Calculated properties

When a 2-atom Ti cluster on Ru(0001), with a full layer of H in fcc hollows (lowest-energy configuration found, surface reaction allowed) is calculated with r2SCAN+rVV10 (remark: this method missed its lab check; it reacts with the surface, and a lower structure may well be missing), the per-atom dissociation energy of the supported cluster into isolated adatoms is 0.43 eV, the E/atom above the bulk metal is -0.49 eV and the Eb = (E_slab + n E_atom − E_cluster/slab)/n is 5.36 eV. When a 3-atom Ni cluster adsorbed on H-passivated Si(100)-2×1, one H bonded to every dimer atom (lowest-energy configuration found, surface reaction allowed) is calculated with rev-vdW-DF2 (remark: the same calculation in r2SCAN+rVV10 missed its lab check; an atom lies within the surface; it reacts with the surface, and a lower structure may well be missing), the per-atom dissociation energy of the supported cluster into isolated adatoms is -0.10 eV and the E/atom above the bulk metal is 0.75 eV. We ran r2SCAN+rVV10 on the Ir_4 cluster on α-Al2O3(0001) hydroxylated with 15.3 bridging OH per nm² (lowest-energy geometry found, no chemical reaction with the support) (remark: this method missed its lab check) and found that its per-atom dissociation energy of the supported cluster into isolated adatoms is 2.65 eV, its energy to remove one atom from the cluster as an isolated adatom is 3.96 eV, its E/atom above the bulk metal is 3.52 eV, its Eb = (E_slab + n E_atom − E_cluster/slab)/n is 4.06 eV and its fragmentation energy into adsorbed clusters of 2 and 2 atoms is 4.06 eV. When a 2-atom Ag cluster on TiN(111), with a full layer of F in the places of the next N (lowest form found, unreacted with the surface) is calculated with r2SCAN+rVV10 (remark: this method missed its lab check; an idealized termination), the per-atom dissociation energy of the supported cluster into isolated adatoms is 0.86 eV, the energy to remove one atom from the cluster as an isolated adatom is 1.72 eV, the E/atom above the bulk metal is 2.10 eV and the Eb = (E_slab + n E_atom − E_cluster/slab)/n is 1.07 eV. We ran RPBE on Ni_6/θ-TaN(0001) with 1 ML NH occupying the next N sites (lowest-energy geometry found, no chemical reaction with the support) (remark: the same calculation in r2SCAN+rVV10 missed its lab check; a larger cell may hold a lower, longer shape; rests on an intact structure that is metastable against reacting with the surface; an idealized termination) and found that its per-atom dissociation energy of the supported cluster into isolated adatoms is 0.63 eV, its energy to remove one atom from the cluster as an isolated adatom is 1.27 eV, its E/atom above the bulk metal is 1.78 eV, its Eb = (E_slab + n E_atom − E_cluster/slab)/n is 2.36 eV and its fragmentation energy into adsorbed clusters of 4 and 2 atoms is 1.60 eV. We ran rev-vdW-DF2 on SiO2(101)-supported Ir_6 (α-cristobalite phase, 2.4 –OSiMe3 and 2.4 –OH per nm² of surface) (lowest-energy geometry found, no chemical reaction with the support) (remark: the same calculation in r2SCAN+rVV10 missed its lab check; may include a change of the surface itself; an atom lies within the surface; rests on an intact structure that is metastable against reacting with the surface) and found that its per-atom dissociation energy of the supported cluster into isolated adatoms is 2.60 eV, its energy to remove one atom from the cluster as an isolated adatom is 3.91 eV, its E/atom above the bulk metal is 3.15 eV, its Eb = (E_slab + n E_atom − E_cluster/slab)/n is 4.56 eV, its fragmentation energy into adsorbed clusters of 4 and 2 atoms is 4.79 eV and its fragmentation energy into adsorbed clusters of 3 and 3 atoms is 4.46 eV. When 5-atom copper cluster on an unsupported MoS2 monolayer with one out of 16 upper-layer S atoms missing (lowest-energy geometry found, no chemical reaction with the support) is calculated with rev-vdW-DF2 (remark: the same calculation in r2SCAN+rVV10 missed its lab check; each separated part has a vacancy of its own), the per-atom dissociation energy of the supported cluster into isolated adatoms is -0.33 eV, the energy to remove one atom from the cluster as an isolated adatom is -0.69 eV and the fragmentation energy into adsorbed clusters of 3 and 2 atoms is 0.27 eV.